| compound | symmetry | system | functional | remark | result |
|---|---|---|---|---|---|
| Sn<sub>2</sub>GeSi<sub>2</sub> | C2/m | As<sub>Ge</sub> center, 1 in 6 | PBEsol | - | lattice constant a 7.214 Å; lattice constant b 4.164 Å; lattice constant c 17.45 Å; mean distance from the doped site to its 4 nearest neighbours 2.593 Å; change in volume per atom 0.066 % |
| MgSiO3 post-perovskite | Cmcm | (110) surface, 10.3 Å film | r2SCAN | - | surface energy 1.61 J/m2 |
| MgHgZnS3 | Imm2 | (010) surface, 6.0 Å film | HSEsol | - | electron affinity 3.68 eV |
| Ti8CN4 | P-4m2 | Mn substituting for Ti (site 1 of 4), 1 in 16 | r2SCAN | - | density of states within about 0.4 eV of the Fermi level 0.522 states/eV per atom; spin polarisation near the Fermi level 3.23 %; net spin moment of the cell 3.228 μB; largest spin moment on one atom 3.204 μB |
| (001)-oriented BiCa<sub>2</sub>F surface | P2<sub>1</sub>/c | 3.4 Å film | HSE06 | - | mean distance to the nearest neighbour 2.423 Å; distance between the film's outermost nuclei 1.249 Å; shortest distance between two atoms 2.174 Å |
| (10-10)-oriented CuPt<sub>3</sub>Sc<sub>3</sub>Ge<sub>2</sub> surface | P-62m | 5.7 Å film | r2SCAN | - | work function 3.88 eV |
| SnInCu<sub>2</sub> | Pmmn | - | PBEsol | - | bulk modulus 92 GPa |
| Au<sub>2</sub>ScYGe<sub>2</sub> | P3m1 | - | PET-MAD-S 1.6 (machine-learned potential) | - | shear modulus (Hill average) 44.04 GPa; Young's modulus (Hill average) 115.0 GPa; elastic constant C11 169.8 GPa; elastic constant C12 99.81 GPa; elastic constant C13 61.02 GPa; elastic constant C33 128.2 GPa |
| In8As7Sb | R3 | neutral In vacancy (site 4 of 4), 32-atom cell | r2SCAN | - | mean outward shift of the defect site's first shell of neighbours -0.032 Å; largest shift of a host atom 0.479 Å |
| Nb2PdAl3 | P63/mmc | (10-10) surface, 9.0 Å film | PBEsol | - | density of states within about 0.2 eV of the Fermi level 0.709 states/eV per atom |
| Bi<sub>8</sub>Se<sub>3</sub> | C2/m | Cl<sub>Se</sub> center (6-fold site), 1 in 9 | vdW-DF2 | - | computed gap between filled and empty levels 0.000 eV |
| In2AlSb3 | Imm2 | (010) surface, 13.5 Å film | vdW-DF3-opt2 | doubtful: it includes the strain energy of another functional's geometry | surface energy 0.50 J/m2 |